DFT results

Bi4V2O11 (P-1), interstitial H | r²SCAN with HSE06 band edges | (+/0) CTL above the VBM: 2.18 eV | donor ionization energy (+/0): 1.12 eV
α-Al₂O₃ (#167), Al-site Zn paired with interstitial Cu | DFT-r2SCAN (remark: the host may rearrange around Zn_Al–Cu_i(-2); Zn_Al–Cu_i can rearrange into a lower defect) | metastable (−/2−) CTL above the VBM: 6.65 eV